compound & system & theory & remark & ²H quadrupole coupling constant C_Q [MHz] & EFG asymmetry parameter η \\
\hline
amorphous In$_2$O$_3$ (a-In$_2$O$_3$) & H atom (neighbours In at 1.81 Å (which has 4 O), In at 2.27 Å (5 O); nearest O at 2.47 and 2.49 Å; H at 2.12 Å) at an O vacancy holding two H (charge 0; as two H on metals; the missing O was bonded to 4 In; nearest metals In at 2.0 Å, In at 2.2 Å, In at 2.3 Å, In at 2.4 Å and In at 3.3 Å) & LAK on r²SCAN geometries & such values missed their lab check, which had only other elements; a learned potential made the glass & 0.058 & 0.06 \\
amorphous oxide with a metal composition of In:Ga:Zn = 2:3:1 & H atom (neighbours Ga at 1.67 Å (which has 3 O), Zn at 1.69 Å (3 O); nearest O at 2.55 and 2.55 Å) at interstitial H (charge -1; as H on metal; nearest metals Ga at 1.7 Å, Zn at 1.7 Å, Ga at 2.5 Å, In at 3.5 Å and In at 3.6 Å) & DFT-r2SCAN & such values missed their lab check, which had only other elements; a learned potential made the glass; usually not the lowest form at this charge; includes a lasting rearrangement of the glass & 0.080 & 0.27 \\
amorphous oxide with a metal composition of In:Ga:Zn = 3:2:1 & H atom (of a hydroxyl; nearest O at 1.028 and 1.46 Å; its O has Ga at 1.87 Å (which has 4 O), In at 2.18 Å (6 O)) at interstitial H (charge +1; as a hydroxyl; nearest metals Ga at 2.3 Å, Zn at 2.5 Å, Ga at 2.7 Å, In at 2.7 Å and Ga at 3.0 Å) & LAK on r²SCAN geometries & such values missed their lab check, which had only other elements; a learned potential made the glass & 0.131 & 0.16 \\
amorphous Ga-Zn oxide (Ga:Zn = 5:1) & H atom (of a hydroxyl; nearest O at 0.981 and 2.06 Å; its O has Ga at 1.84 Å (which has 4 O), Zn at 2.08 Å (4 O)) at interstitial H (charge +1; as a hydroxyl; nearest metals Ga at 2.4 Å, Zn at 2.5 Å, Ga at 3.0 Å, Ga at 3.1 Å and Ga at 3.2 Å) & LAK on r²SCAN geometries & such values missed their lab check, which had only other elements; a learned potential made the glass & 0.250 & 0.05 \\
amorphous InGaZnO4 (cooled at 270 K/ps) & H atom (neighbours Ga at 1.68 Å (which has 4 O), Zn at 1.79 Å (4 O); nearest O at 2.38 and 2.46 Å) at an O vacancy with one H 2.3 Å away (charge -1; as H on metal; the missing O was bonded to 2 In and 2 Zn; the metals nearest to the vacant site are Zn at 1.6 Å, In at 1.8 Å, Zn at 1.9 Å, In at 2.3 Å and Ga at 3.4 Å) & LAK on r²SCAN geometries & such values missed their lab check, which had only other elements; a learned potential made the glass; it may ionize in a larger cell; metals trap two of the electrons, and in HSE06 such forms are almost never as stable as charge +1 & 0.071 & 0.08 \\
amorphous oxide with a metal composition of In:Ga:Zn = 4:1:1 & H atom (neighbours In at 1.78 Å (which has 4 O), In at 1.93 Å (4 O); nearest O at 2.32 and 2.37 Å; H at 2.16 Å) at an O vacancy holding two H (charge 0; as two H on metals; the missing O was bonded to 3 In; nearest metals In at 2.1 Å, In at 2.2 Å, In at 2.2 Å, In at 3.0 Å and In at 3.4 Å) & DFT-r2SCAN & such values missed their lab check, which had only other elements; a learned potential made the glass & 0.077 & 0.12 \\
amorphous gallium-zinc oxide (2:1 Ga:Zn) & H atom (neighbours Ga at 1.58 Å (which has 3 O), Zn at 1.78 Å (4 O); nearest O at 2.38 and 2.61 Å) at an O vacancy holding two H (charge +2; as one H on metal and a hydroxyl; the missing O was bonded to 2 Ga and 2 Zn; nearest metals Ga at 1.7 Å, Ga at 2.3 Å, Zn at 2.4 Å, Zn at 2.5 Å and Ga at 3.5 Å) & LAK on r²SCAN geometries & such values missed their lab check, which had only other elements; a learned potential made the glass & 0.096 & 0.18 \\
amorphous In-Ga oxide (In:Ga = 1:1) & H atom (neighbours In at 1.86 Å (which has 4 O), In at 1.97 Å (5 O); nearest O at 2.64 and 2.74 Å) at an O vacancy holding one H (charge -1; as H on metal; the missing O was bonded to 4 In; nearest metals In at 2.0 Å, In at 2.1 Å, In at 2.3 Å, In at 2.4 Å and In at 3.8 Å) & LAK on r²SCAN geometries & such values missed their lab check, which had only other elements; a learned potential made the glass; it may ionize in a larger cell; metals trap two of the electrons, and in HSE06 such forms are almost never as stable as charge +1 & 0.049 & 0.45 \\
amorphous indium-gallium oxide (2:1 In:Ga) & H atom (of a hydroxyl; nearest O at 0.971 and 2.02 Å; its O has In at 2.16 Å (which has 5 O), In at 2.21 Å (6 O)) at interstitial H (charge -1; as a hydroxyl; nearest metals In at 2.8 Å, In at 2.9 Å, Ga at 2.9 Å, In at 3.0 Å and In at 3.1 Å) & LAK on r²SCAN geometries & such values missed their lab check, which had only other elements; a learned potential made the glass; metals trap two of the electrons, and in HSE06 such forms are almost never as stable as charge +1; includes a lasting rearrangement of the glass & 0.276 & 0.04 \\
amorphous gallium-zinc oxide (1:2 Ga:Zn) & H atom (neighbours Ga at 1.54 Å (which has 3 O); nearest O at 2.68 and 2.71 Å) at an O vacancy holding one H (charge -1; as H on metal; the missing O was bonded to 1 Ga and 3 Zn; nearest metals Zn at 1.8 Å, Zn at 1.9 Å, Zn at 1.9 Å, Ga at 2.3 Å and Zn at 3.2 Å) & LAK on r²SCAN geometries & such values missed their lab check, which had only other elements; a learned potential made the glass; metals trap two of the electrons, and in HSE06 such forms are almost never as stable as charge +1 & 0.083 & 0.04 \\
amorphous oxide with a metal composition of In:Ga:Zn = 1:3:6 & H atom (neighbours Zn at 1.62 Å (which has 3 O), Zn at 1.73 Å (3 O); nearest O at 2.59 and 2.76 Å) at an O vacancy holding one H (charge -1; as H on metal; the missing O was bonded to 1 Ga and 3 Zn; nearest metals Zn at 1.9 Å, Zn at 2.0 Å, Ga at 2.1 Å, Zn at 2.7 Å and Ga at 2.8 Å) & HSE06 on r²SCAN geometries & such values missed their lab check, which had only other elements; a learned potential made the glass; metals trap two of the electrons, and in HSE06 such forms are almost never as stable as charge +1 & 0.053 & 0.76 \\
amorphous indium-zinc oxide (1:5 In:Zn) & H atom (neighbours Zn at 1.60 Å (which has 2 O), In at 1.92 Å (4 O); nearest O at 2.43 and 2.47 Å) at an O vacancy holding two H (charge 0; as two H on metals; the missing O was bonded to 2 In and 2 Zn; nearest metals Zn at 1.9 Å, In at 2.2 Å, In at 2.5 Å, Zn at 2.7 Å and Zn at 3.6 Å) & HSE06 on r²SCAN geometries & such values missed their lab check, which had only other elements; a learned potential made the glass & 0.063 & 0.47 \\
amorphous oxide with a metal composition of In:Ga:Zn = 5:1:6 & H atom (neighbours Zn at 1.74 Å (which has 3 O), In at 2.00 Å (4 O); nearest O at 2.73 and 2.74 Å) at an O vacancy holding one H (charge +1; as H on metal; the missing O was bonded to 3 In and 1 Zn; nearest metals Zn at 2.0 Å, In at 2.3 Å, In at 2.4 Å, In at 2.8 Å and In at 2.8 Å) & DFT-r2SCAN & such values missed their lab check, which had only other elements; a learned potential made the glass & 0.031 & 0.82 \\
amorphous indium-zinc oxide (1:1 In:Zn) & H atom (neighbours In at 1.95 Å (which has 5 O), In at 1.95 Å (5 O); nearest O at 2.66 and 2.67 Å) at an O vacancy holding two H (charge 0; as two H on metals; the missing O was bonded to 3 In; nearest metals In at 1.9 Å, In at 2.3 Å, In at 2.4 Å, Zn at 3.2 Å and Zn at 3.3 Å) & DFT-r2SCAN & such values missed their lab check, which had only other elements; a learned potential made the glass; includes a lasting rearrangement of the glass & 0.058 & 0.05 \\
amorphous In-Ga-Zn oxide (In:Ga:Zn = 3:1:1) & H atom (of a hydroxyl; nearest O at 0.987 and 1.75 Å; its O has Zn at 2.09 Å (which has 4 O), In at 2.19 Å (6 O), In at 2.36 Å (6 O)) at interstitial H (charge -1; as a hydroxyl; nearest metals Zn at 2.5 Å, Ga at 2.7 Å, In at 2.7 Å, Zn at 2.7 Å and In at 2.9 Å) & DFT-r2SCAN & such values missed their lab check, which had only other elements; a learned potential made the glass; it may ionize in a larger cell; metals trap two of the electrons, and in HSE06 such forms are almost never as stable as charge +1 & 0.228 & 0.06 \\
amorphous oxide with a metal composition of In:Ga:Zn = 2:1:3 & H atom (neighbours In at 1.95 Å (which has 5 O), In at 1.99 Å (5 O); nearest O at 2.78 and 2.80 Å) at an O vacancy holding two H (charge +2; as one H on metal and a hydroxyl; the missing O was bonded to 2 In and 2 Zn; nearest metals In at 2.1 Å, In at 2.2 Å, Zn at 2.6 Å, Zn at 3.1 Å and Zn at 3.2 Å) & HSE06 on r²SCAN geometries & such values missed their lab check, which had only other elements; a learned potential made the glass; the sign means little, as η is near 1 & -0.029 & 0.89 \\
amorphous oxide with a metal composition of In:Ga:Zn = 1:1:4 & H atom (of a hydroxyl; nearest O at 0.988 and 1.70 Å; its O has Zn at 2.04 Å (which has 4 O), Ga at 2.07 Å (5 O), Zn at 2.31 Å (4 O)) at interstitial H (charge -1; as a hydroxyl; nearest metals Zn at 2.4 Å, Ga at 2.6 Å, Zn at 2.6 Å, Ga at 2.7 Å and Zn at 2.8 Å) & HSE06 on r²SCAN geometries & such values missed their lab check, which had only other elements; a learned potential made the glass; the structure isn't a minimum in HSE06; it may ionize in a larger cell; metals trap two of the electrons, and in HSE06 such forms are almost never as stable as charge +1; includes a lasting rearrangement of the glass & 0.220 & 0.06 \\
amorphous In-Zn oxide (In:Zn = 5:1) & H atom (of a hydroxyl; nearest O at 1.048 and 1.36 Å; its O has Zn at 1.97 Å (which has 3 O), In at 2.13 Å (6 O), In at 2.36 Å (6 O)) at interstitial H (charge -1; as a hydroxyl; nearest metals Zn at 2.4 Å, In at 2.6 Å, In at 2.6 Å, In at 2.7 Å and In at 2.9 Å) & DFT-r2SCAN & such values missed their lab check, which had only other elements; a learned potential made the glass; metals trap two of the electrons, and in HSE06 such forms are almost never as stable as charge +1; includes a lasting rearrangement of the glass & 0.104 & 0.14 \\
amorphous Ga$_2$O$_3$ (a-Ga$_2$O$_3$) & H atom (of a hydroxyl; nearest O at 1.009 and 1.60 Å; its O has Ga at 1.86 Å (which has 4 O), Ga at 1.95 Å (5 O)) at an O vacancy holding two H (charge +2; as one H on metal and a hydroxyl; the missing O was bonded to 3 Ga; nearest metals Ga at 1.7 Å, Ga at 2.1 Å, Ga at 2.9 Å, Ga at 3.3 Å and Ga at 3.4 Å) & DFT-r2SCAN & such values missed their lab check, which had only other elements; a learned potential made the glass & 0.173 & 0.07 \\
amorphous In-Ga oxide (In:Ga = 3:1) & H atom (of a hydroxyl; nearest O at 0.987 and 1.56 Å; its O has Ga at 1.99 Å (which has 6 O), In at 2.13 Å (4 O)) at interstitial H (charge -1; as a hydroxyl; nearest metals Ga at 2.7 Å, Ga at 2.7 Å, In at 2.8 Å, In at 2.8 Å and Ga at 3.2 Å) & DFT-r2SCAN & such values missed their lab check, which had only other elements; a learned potential made the glass; metals trap two of the electrons, and in HSE06 such forms are almost never as stable as charge +1; includes a lasting rearrangement of the glass & 0.213 & 0.09 \\
amorphous oxide with a metal composition of In:Ga:Zn = 5:1:3 & H atom (of a hydroxyl; nearest O at 0.986 and 1.72 Å; its O has In at 2.25 Å (which has 3 O), In at 2.27 Å (6 O), In at 2.34 Å (6 O)) at interstitial H (charge -1; as a hydroxyl; nearest metals In at 2.3 Å, Zn at 2.5 Å, In at 2.5 Å, In at 2.7 Å and Zn at 3.0 Å) & LAK on r²SCAN geometries & such values missed their lab check, which had only other elements; a learned potential made the glass; metals trap two of the electrons, and in HSE06 such forms are almost never as stable as charge +1; includes a lasting rearrangement of the glass & 0.229 & 0.05 \\
amorphous indium-gallium oxide (1:5 In:Ga) & H atom (neighbours Ga at 1.56 Å (which has 3 O), In at 2.29 Å (5 O); nearest O at 2.69 and 2.73 Å) at an O vacancy holding one H (charge +1; as H on metal; the missing O was bonded to 1 In and 2 Ga; nearest metals Ga at 1.8 Å, In at 2.3 Å, Ga at 3.0 Å, Ga at 3.6 Å and Ga at 3.7 Å) & HSE06 on r²SCAN geometries & such values missed their lab check, which had only other elements; a learned potential made the glass; includes a lasting rearrangement of the glass & 0.081 & 0.14 \\
amorphous In-Ga-Zn oxide (In:Ga:Zn = 1:1:2) & H atom (neighbours Zn at 1.64 Å (which has 3 O), Ga at 2.02 Å (4 O); nearest O at 2.39 and 2.65 Å) at an O vacancy with one H 3.1 Å away (charge -1; as H on metal; the missing O was bonded to 1 In, 1 Ga and 2 Zn; the metals nearest to the vacant site are In at 1.7 Å, In at 2.1 Å, Zn at 2.2 Å, Ga at 2.7 Å and Zn at 3.2 Å) & DFT-r2SCAN & such values missed their lab check, which had only other elements; a learned potential made the glass; metals trap two of the electrons, and in HSE06 such forms are almost never as stable as charge +1; includes a lasting rearrangement of the glass & 0.057 & 0.23 \\
amorphous gallium-zinc oxide (1:1 Ga:Zn) & H atom (neighbours Ga at 1.61 Å (which has 3 O), Zn at 1.95 Å (3 O); nearest O at 2.84 and 2.88 Å) at an O vacancy holding two H (charge +2; as one H on metal and a hydroxyl; the missing O was bonded to 2 Ga and 1 Zn; nearest metals Ga at 1.8 Å, Zn at 2.2 Å, Ga at 2.9 Å, Zn at 3.1 Å and Ga at 3.2 Å) & HSE06 on r²SCAN geometries & such values missed their lab check, which had only other elements; a learned potential made the glass & 0.076 & 0.14 \\
amorphous indium-gallium oxide (1:2 In:Ga) & H atom (neighbours Ga at 1.53 Å (which has 3 O); nearest O at 2.35 and 2.37 Å) at an O vacancy holding two H (charge +2; as one H on metal and a hydroxyl; the missing O was bonded to 2 In and 1 Ga; nearest metals Ga at 1.9 Å, In at 2.3 Å, In at 2.4 Å, In at 3.4 Å and Ga at 3.5 Å) & LAK on r²SCAN geometries & such values missed their lab check, which had only other elements; a learned potential made the glass; includes a lasting rearrangement of the glass & 0.085 & 0.07 \\
amorphous gallium-zinc oxide (1:5 Ga:Zn) & H atom (neighbours Zn at 1.67 Å (which has 3 O), Zn at 1.80 Å (4 O); nearest O at 2.71 and 2.86 Å) at interstitial H (charge -1; as H on metal; nearest metals Zn at 1.7 Å, Zn at 1.8 Å, Zn at 2.9 Å, Zn at 3.0 Å and Ga at 3.1 Å) & HSE06 on r²SCAN geometries & such values missed their lab check, which had only other elements; a learned potential made the glass; usually not the lowest form at this charge & 0.059 & 0.28 \\
amorphous In-Ga-Zn oxide (In:Ga:Zn = 1:4:1) & H atom (of a hydroxyl; nearest O at 0.990 and 1.65 Å; its O has Ga at 1.97 Å (which has 5 O), Ga at 2.08 Å (5 O), Ga at 2.11 Å (5 O)) at interstitial H (charge -1; as a hydroxyl; nearest metals Ga at 2.3 Å, Ga at 2.5 Å, Ga at 2.5 Å, Ga at 2.6 Å and Ga at 2.7 Å) & HSE06 on r²SCAN geometries & such values missed their lab check, which had only other elements; a learned potential made the glass; it may ionize in a larger cell; metals trap two of the electrons, and in HSE06 such forms are almost never as stable as charge +1 & 0.208 & 0.09 \\
amorphous oxide with a metal composition of In:Ga:Zn = 10:1:1 & H atom (of a hydroxyl; nearest O at 0.968 and 2.60 Å; its O has In at 2.15 Å (which has 5 O), In at 2.16 Å (5 O), In at 2.33 Å (6 O)) at interstitial H (charge +1; as a hydroxyl; nearest metals In at 2.7 Å, In at 2.7 Å, In at 2.9 Å, Zn at 3.1 Å and In at 3.1 Å) & LAK on r²SCAN geometries & such values missed their lab check, which had only other elements; a learned potential made the glass & 0.294 & 0.04 \\
amorphous indium-zinc oxide (2:1 In:Zn) & H atom (of a hydroxyl; nearest O at 0.970 and 2.15 Å; its O has In at 2.21 Å (which has 6 O), In at 2.27 Å (5 O)) at interstitial H (charge -1; as a hydroxyl; nearest metals Zn at 2.3 Å, In at 2.5 Å, In at 2.7 Å, In at 2.8 Å and In at 2.9 Å) & DFT-r2SCAN & such values missed their lab check, which had only other elements; a learned potential made the glass; it may ionize in a larger cell; metals trap two of the electrons, and in HSE06 such forms are almost never as stable as charge +1 & 0.279 & 0.05 \\
amorphous In-Ga-Zn oxide (In:Ga:Zn = 2:1:2) & H atom (neighbours Zn at 1.63 Å (which has 3 O), In at 1.89 Å (4 O); nearest O at 2.81 and 2.86 Å) at interstitial H (charge -1; as H on metal; nearest metals Zn at 1.6 Å, In at 1.9 Å, Ga at 3.4 Å, Zn at 3.5 Å and Zn at 3.5 Å) & DFT-r2SCAN & such values missed their lab check, which had only other elements; a learned potential made the glass; usually not the lowest form at this charge & 0.069 & 0.31 \\
amorphous In-Zn oxide (In:Zn = 1:2) & H atom (neighbours Zn at 1.78 Å (which has 4 O), In at 1.86 Å (4 O), In at 2.33 Å (5 O); nearest O at 2.43 and 2.45 Å) at an O vacancy with one H 2.9 Å away (charge -1; as H on metal; the missing O was bonded to 1 In and 3 Zn; the metals nearest to the vacant site are Zn at 1.5 Å, Zn at 1.6 Å, Zn at 1.9 Å, In at 2.7 Å and In at 2.9 Å) & DFT-r2SCAN & such values missed their lab check, which had only other elements; a learned potential made the glass; metals trap two of the electrons, and in HSE06 such forms are almost never as stable as charge +1 & -0.040 & 0.53 \\
amorphous In-Ga-Zn oxide (In:Ga:Zn = 1:3:2) & H atom (neighbours Ga at 1.55 Å (which has 3 O); nearest O at 2.48 and 2.64 Å) at an O vacancy with one H 3.8 Å away (charge -1; as H on metal; the missing O was bonded to 3 Ga; the metals nearest to the vacant site are Ga at 1.4 Å, In at 2.1 Å, Zn at 2.4 Å, Ga at 3.3 Å and Ga at 3.4 Å) & LAK on r²SCAN geometries & such values missed their lab check, which had only other elements; a learned potential made the glass; metals trap two of the electrons, and in HSE06 such forms are almost never as stable as charge +1 & 0.077 & 0.09 \\